- KRbAg₂O₄ (potassium rubidium silver oxide) in No. 38: r²SCAN atomic volume 20.0 Å^3/atom
- Zn4S2SeTe in I-42m: HSE atomic volume 22.8 Å^3/atom